formula; symmetry; system; method; remark; result
low quartz (SiO2); -; Cr_{Si}, charge -1, spin 3/2, about C2 symmetry, nucleus: O with 1 Si at 1.57 Å and 1 Cr at 1.85 Å, 1.85 Å from the atom with the most spin, mean of 2 alike; r2SCAN on HSE06 geometries; in a test radical the isotropic part was over 25% off the all-electron value; "isotropic hyperfine parameter a for ¹⁷O -11.6 MHz; axial component of the ¹⁷O hyperfine tensor, (A∥ − A_iso)/2 -2.23 MHz"
HfO2; Pca21; interstitial H next to interstitial O, charge 0, spin 1/2, about C1 symmetry, nucleus: O with 2 O at 2.05 to 2.29 Å and 3 Hf at 2.08 to 2.22 Å, part of the defect and with the most spin; HSE06; "this charge is never the stable one; the electron may be partly the host's own"; "isotropic hyperfine parameter a for ¹⁷O -54.6 MHz; axial component of the ¹⁷O hyperfine tensor, (A∥ − A_iso)/2 -90.2 MHz; ¹⁷O C_Q -8.25 MHz; asymmetry of the EFG tensor 0.12; spin density integrated over the atom's Voronoi cell 0.552 electrons; s-projected spin magnetization within the atom's PAW sphere 0.010 electrons"